DFT results

When interstitial H in tetragonal SrTiO3 in I4/mcm (charge +1, atom: Sr with 1 H at 2.43 Å and 12 O at 2.57 to 3.03 Å, 2.4 Å from the defect) is calculated with HSE06 ΔSCF on r2SCAN geometries (remark: such values missed their lab check, which had only other elements), the core-level Sr 3d binding-energy shift (relative to the perfect crystal) is -0.06 eV.